## p(2×2)-O/Ir(111) (0.25 ML, fcc hollow), surface Ir atom (bonded to H and 9 Ir; 1.2 Å below the adsorbate-free surface's top heavy atom) beside intact adsorbed C2H6, surface coverage 0.98 nm⁻²
PBEsol ΔSCF on r2SCAN+rVV10 geometries results
BE(Ir 4f7/2) relative to the Fermi edge with single-line experimental calibration: 60.23 eV
Ir 4f7/2 binding energy shift relative to the substrate peak: -0.58 eV